Computed values

MS2 gives ZnCd3TeSe3 [R3m] (remark: doubtful: it includes the strain energy of another functional's geometry) an energy of mixing from Cd3ZnSe4 and Cd3ZnTe4 in the P-43m structure of 11.69 meV/atom.